First-principles data

Compound  Space group  Method  Density [g/cm³]  Mean nearest-neighbour distance [angstrom]  Length of lattice vector a [angstrom]  b lattice parameter [angstrom]  c-axis lattice parameter [angstrom]  β angle of the conventional unit cell [deg]
TeSe3O8  C2  PBEsol  4.862  1.752  6.985  6.826  7.059  91.80